## C2Cl4N3P [Cmcm, #63], at 4 GPa
HSE06+D3(BJ) results
remark: without LO-TO splitting
top optical phonon: 1613 cm⁻¹

## Cs4KCuO2S [P4/mmm, #123]
DFT (PBEsol) results
remark: without LO-TO splitting
top optical phonon: 626 cm⁻¹

## Co3Ni2Cu [P3m1, #156]
PET-OMat-S (machine-learned potential) results
remark: without LO-TO splitting
top optical phonon: 291 cm⁻¹

## Nb3SnGe5 [C2, #5]
MACE-MPA-0 (machine-learned potential) results
remark: without LO-TO splitting
top optical phonon: 235 cm⁻¹

## PbCuSeF [P4/nmm, #129]
PET-MAD-S 1.6 (machine-learned potential) results
remark: without LO-TO splitting
top optical phonon: 246 cm⁻¹

## C2H4Bi4 [Cc, #9]
rVV10 results
remark: without LO-TO splitting
top optical phonon: 2900 cm⁻¹

## Li3AgAl4O8 [R-3m, #166]
r2SCAN+D4 results
remark: without LO-TO splitting
top optical phonon: 807 cm⁻¹

## La3MnSb5 [P63/mcm, #193]
PET-OMat-S (machine-learned potential) results
remark: without LO-TO splitting
top optical phonon: 166 cm⁻¹

## Fe2Co2Sn [R-3m, #166]
PET-OMat-S (machine-learned potential) results
remark: without LO-TO splitting
top optical phonon: 244 cm⁻¹

## LaPtNiIn2 [P4/nmm, #129]
PET-OMat-S (machine-learned potential) results
remark: without LO-TO splitting
top optical phonon: 213 cm⁻¹

## MnOs4Co2Pd [I4/mmm]
r2SCAN meta-GGA results
remark: doubtful: it relaxed to a cell whose proportions differ from the given one's by over 8%; without LO-TO splitting
top optical phonon: 268 cm⁻¹

## LaNiO6Cl [P312]
DFT (PBEsol) results
remark: not the ground state; without LO-TO splitting
top optical phonon: 667 cm⁻¹